First-principles data

According to PBEsol, the (010) surface of TaNbO5 (P21/m) (7.7 Å film) has a mean distance to the nearest neighbour of 1.863 Å, a distance between the film's outermost nuclei of 6.237 Å and a shortest distance between two atoms of 1.823 Å.

At the PBE level, a hexagonal WN(11-20) slab (P-6m2) (thickness t = 5.7 Å) shows a mean distance to the nearest neighbour of 2.110 Å, a distance between the film's outermost nuclei of 4.142 Å and a shortest distance between two atoms of 2.091 Å.

According to PBE+D3(BJ), a sheet of SbGaSe2Te (Cm) (1 layer) has a mean distance to the nearest neighbour of 2.544 Å, a height between the outermost atoms of 7.827 Å, a lattice constant a of 4.065 Å and a lattice constant b of 6.626 Å.

At the PBEsol level, a (10-10)-oriented slab of ScCuSi (around 11 Å in thickness, indices relative to the ordered structure's axes, outermost Sc exchanged for Li) shows a mean distance to the nearest neighbour of 2.497 Å, a height between the outermost atoms of 9.934 Å and a distance from a replaced site to the nearest atom of the rest of the film of 2.597 Å.